Calculated properties

BaSrAuBi [F-43m] by r²SCAN+rVV10 -> 5p orbital population per Ba atom (occupied states) 6.0, occupied Ba 5p band centre relative to the VBM -13.67 eV, 5d orbital population per Au atom (occupied states) 9.9, occupied Au 5d band centre relative to the VBM -3.72 eV, 6s orbital population per Bi atom (occupied states) 1.8, occupied Bi 6s band centre relative to the VBM -9.98 eV
SnIrV$_{6}$ [Pm-3] by r2SCAN meta-GGA -> 3d orbital population per V atom (occupied states) 4.0, occupied V 3d band center relative to the Fermi level -1.72 eV, 5d orbital population per Ir atom (occupied states) 7.8, occupied Ir 5d band center relative to the Fermi level -3.86 eV, 5s orbital population per Sn atom (occupied states) 1.3, occupied Sn 5s band center relative to the Fermi level -8.95 eV
C$_{14}$H$_{8}$N$_{6}$O$_{4}$Pb [P2$_{1}$2$_{1}$2] by r²SCAN+rVV10 -> 6s orbital population per Pb atom (occupied states) 1.9, occupied Pb 6s band centre relative to the VBM -6.01 eV, 6p orbital population per Pb atom (occupied states) 0.9, occupied Pb 6p band centre relative to the VBM -3.91 eV, 2p orbital population per C atom (occupied states) 2.3, occupied C 2p band centre relative to the VBM -5.57 eV
Co$_{4}$LaNaP$_{4}$ [P4/mmm] by r2SCAN meta-GGA -> 5d orbital population per La atom (occupied states) 2.2, occupied La 5d band center relative to the Fermi level -3.05 eV, 4f orbital population per La atom (occupied states) 0.2, occupied La 4f band center relative to the Fermi level -1.87 eV, 3d orbital population per Co atom (occupied states) 8.0, occupied Co 3d band center relative to the Fermi level -2.26 eV
Hf2Ir5Pt [Pbam] by r2SCAN meta-GGA -> 5d orbital population per Hf atom (occupied states) 3.0, occupied Hf 5d band center relative to the Fermi level -3.39 eV, 5d orbital population per Ir atom (occupied states) 7.9, occupied Ir 5d band center relative to the Fermi level -3.03 eV, 5d orbital population per Pt atom (occupied states) 8.8, occupied Pt 5d band center relative to the Fermi level -3.98 eV
Sc3CoAl3Sn2 [P-62m] by r2SCAN meta-GGA -> 5s orbital population per Sn atom (occupied states) 1.3, occupied Sn 5s band center relative to the Fermi level -8.29 eV, 5p orbital population per Sn atom (occupied states) 3.2, occupied Sn 5p band center relative to the Fermi level -3.10 eV
Bi$_{2}$AgSbO$_{6}$ [R3] by r2SCAN meta-GGA -> 4d orbital population per Ag atom (occupied states) 9.9, occupied Ag 4d band centre relative to the VBM -1.61 eV, 6s orbital population per Bi atom (occupied states) 1.8, occupied Bi 6s band centre relative to the VBM -8.69 eV, 6p orbital population per Bi atom (occupied states) 1.3, occupied Bi 6p band centre relative to the VBM -4.02 eV
Ga$_{2}$PtIrSr [P4/nmm] by r2SCAN meta-GGA -> 4p orbital population per Ga atom (occupied states) 2.2, occupied Ga 4p band center relative to the Fermi level -3.47 eV
MnSb$_{3}$P$_{4}$O$_{16}$ [Pm] by r²SCAN+U -> 3p orbital population per P atom (occupied states) 1.1, occupied P 3p band center relative to the Fermi level -6.35 eV, 2p orbital population per O atom (occupied states) 5.0, occupied O 2p band center relative to the Fermi level -4.23 eV
RhRuY$_{2}$ [P4/mmm] by r2SCAN meta-GGA -> 4d orbital population per Y atom (occupied states) 2.0, occupied Y 4d band center relative to the Fermi level -2.02 eV, 4d orbital population per Ru atom (occupied states) 7.5, occupied Ru 4d band center relative to the Fermi level -1.45 eV, 4d orbital population per Rh atom (occupied states) 8.5, occupied Rh 4d band center relative to the Fermi level -2.20 eV
FeBi$_{3}$Ba$_{4}$O$_{12}$ [Im-3m] by r²SCAN+U -> 3d orbital population per Fe atom (occupied states) 5.7, occupied Fe 3d band center relative to the Fermi level -6.34 eV, 2p orbital population per O atom (occupied states) 5.1, occupied O 2p band center relative to the Fermi level -3.01 eV
AuZnGa4 [P222] by r2SCAN meta-GGA -> 4p orbital population per Ga atom (occupied states) 2.1, occupied Ga 4p band center relative to the Fermi level -4.16 eV
IrPbRbBr$_{6}$ [P-31c] by r²SCAN+rVV10 -> 4p orbital population per Rb atom (occupied states) 6.0, occupied Rb 4p band centre relative to the VBM -10.30 eV, 6s orbital population per Pb atom (occupied states) 2.0, occupied Pb 6s band centre relative to the VBM -7.14 eV, 6p orbital population per Pb atom (occupied states) 1.4, 5d orbital population per Ir atom (occupied states) 7.6
Rb$_{2}$SiCl$_{6}$ [Fm-3m] by r²SCAN+rVV10 -> 4p orbital population per Rb atom (occupied states) 6.0, occupied Rb 4p band centre relative to the VBM -8.54 eV, 3p orbital population per Si atom (occupied states) 2.0, 3p orbital population per Cl atom (occupied states) 5.5, occupied Cl 3p band centre relative to the VBM -1.68 eV
HfVB2 [Amm2] by r2SCAN meta-GGA -> 5d orbital population per Hf atom (occupied states) 3.0, occupied Hf 5d band center relative to the Fermi level -2.74 eV, 3d orbital population per V atom (occupied states) 3.8, occupied V 3d band center relative to the Fermi level -1.80 eV, 2p orbital population per B atom (occupied states) 2.6, occupied B 2p band center relative to the Fermi level -3.92 eV
PdCs$_{2}$I$_{2}$Br$_{2}$ [Pmm2] by r²SCAN+rVV10 -> 5p orbital population per Cs atom (occupied states) 6.0, occupied Cs 5p band centre relative to the VBM -7.20 eV, 4d orbital population per Pd atom (occupied states) 9.1, occupied Pd 4d band centre relative to the VBM -1.52 eV, 5p orbital population per I atom (occupied states) 5.4, occupied I 5p band centre relative to the VBM -1.34 eV